DFT results

the β-Al0.75In0.5Ga0.75O3/β-Ga2O3 heterojunction, coherently strained to (010)-oriented β-Ga2O3 was studied in a dielectric-dependent hybrid with spin–orbit coupling, where its conduction band offset ΔEc (positive if lower in β-Al0.75In0.5Ga0.75O3) equals 0.0275 eV, its calculated bandgap of β-Al0.75In0.5Ga0.75O3 equals 4.96 eV and its calculated bandgap of β-Ga2O3 equals 5.04 eV. Within r2SCAN+rVV10, the R-3m Pt2Te3(0001)/Fm-3m Au(111) interface is found to have an interface separation energy of 1.02 J/m2, a minimum distance across the interface d_min of 2.74 Å and a Φ(Pt2Te3) − Φ(Au) of -0.589 eV. Within r2SCAN+rVV10 with HSE06 band edges, Pnma Ru4Si3(001)/I4/mmm Ba2SnO4(001) (remark: this method failed a lab check: a barrier's change between two metals on one substrate) is found to have an n-type Schottky barrier height of 0.818 eV and a p-type Schottky barrier height of 3.60 eV. the P63/mmc Mg(10-10)/I41/amd TiO2(101) interface was studied in r2SCAN+rVV10 (remark: this method failed a lab check: work of separation), where its interface separation energy equals 1.42 J/m2. Within r2SCAN+rVV10, the Fm-3m Ir2P(100)/P4/nmm WO3(001) interface is found to have a minimum distance across the interface d_min of 1.99 Å and a potential step due to the interface dipole of -1.30 eV. Within r2SCAN+rVV10, the P42/mnm TaO2(110)/Pnma Ca3SiO(110) interface is found to have a minimum distance across the interface d_min of 2.22 Å and a potential step due to the interface dipole of 1.60 eV. Within r2SCAN+rVV10, the I4/mmm TiAl3(112)/Cmcm YSi(001) interface is found to have an interface separation energy of 1.90 J/m2, a minimum distance across the interface d_min of 2.56 Å and a Φ(TiAl3) − Φ(YSi) of 1.02 eV. I-42d AgInSe2(101) covered by I41/a NbO2(100) was studied in r2SCAN+rVV10 with HSE06 band edges, where its valence band offset ΔEv (positive if lower in AgInSe2) equals -0.131 eV and its conduction band offset ΔEc (positive if lower in AgInSe2) equals 0.503 eV.